Simulation summary

Compound; Symmetry; Case; Theory; a-axis κph within one 100 nm crystallite [W/m-K]; Intragrain lattice thermal conductivity along b for a grain size of 100 nm [W/m-K]; c-axis κph within one 100 nm crystallite [W/m-K]
Cu₂HgSiS₄; I-42m, no. 121; temperature: 300 K; DFT-r2SCAN; 1.1; 1.1; 0.71
MnUO4; Imma; at 600 K; r2SCAN+U; 3.3; 3.6; 2.2
Sr₆YSc(BO₃)₆; R-3, no. 148; temperature: 600 K; DFT-r2SCAN; 1.0; 1.0; 1.2
Sr₇CaPd₂O₁₂ (strontium calcium palladium oxide); R32, no. 155; temperature: 600 K; DFT-r2SCAN; 1.7; 1.7; 2.2
CaVSi₂O₆; C2/c, no. 15; temperature: 300 K; r2SCAN+U; 5.0; 4.2; 8.3
FeTeS; Pmn21; at 300 K; DFT-r2SCAN; 11; 6.4; 7.8
Cu2ZnSnSeS3; P1; at 300 K; DFT-r2SCAN; 3.2; 3.0; 3.1
ScInIrO₆ (scandium indium iridium oxide); P-31c, no. 163; temperature: 600 K; DFT-r2SCAN; 3.5; 3.5; 3.1
Ca₃C₃Se; P1, no. 1; temperature: 300 K; DFT-r2SCAN; 2.6; 2.2; 2.3
BiSbTe; Pnma, no. 62; temperature: 600 K; r2SCAN+rVV10; 0.41; 0.88; 0.24
LiMoO2; R-3m; at 300 K; r2SCAN+U; 6.9; 6.9; 3.1
Sr₃Gd₄O₉ (strontium gadolinium oxide); R3, no. 146; temperature: 300 K; DFT-r2SCAN; 1.7; 1.7; 1.4
FeAsTe; P2₁/c, no. 14; temperature: 600 K; DFT-r2SCAN; 5.3; 5.9; 6.0
ZnAlON; Pca2₁, no. 29; temperature: 300 K; DFT-r2SCAN; 12; 4.6; 16
BiHfIrO6; P-31c; at 300 K; DFT-r2SCAN; 1.8; 1.8; 1.9
Ba₂Cu₂NiF₁₂ (barium copper nickel fluoride); P-1, no. 2; temperature: 600 K; r2SCAN+U; 1.1; 1.1; 0.93
BaSm₂O₄ (barium samarium oxide); Pnma, no. 62; temperature: 300 K; DFT-r2SCAN; 2.0; 4.8; 1.8
RbKCa₂Sb₂ (rubidium potassium calcium antimonide); P4mm, no. 99; temperature: 300 K; r2SCAN+rVV10; 1.2; 1.2; 0.57
Ga₂Te₃ (gallium telluride); Cc, no. 9; temperature: 600 K; r2SCAN+rVV10; 1.2; 0.90; 1.3
YCrWO₆ (yttrium chromium tungsten oxide); Pna2₁, no. 33; temperature: 300 K; r2SCAN+U; 3.8; 4.8; 6.1
HP-KB₃O₅; C2/c, no. 15; temperature: 600 K; DFT-r2SCAN; 1.9; 2.4; 2.6
ZnSnAs₂ (zinc tin arsenide); P-4m2, no. 115; temperature: 300 K; r2SCAN+rVV10; 8.9; 8.9; 6.9
Hg₃BeTe₄ (mercury beryllium telluride); I-42m, no. 121; temperature: 300 K; r2SCAN+rVV10; 0.47; 0.47; 0.38
Ag₂BeGeO₄; I-4, no. 82; temperature: 300 K; DFT-r2SCAN; 1.7; 1.7; 1.1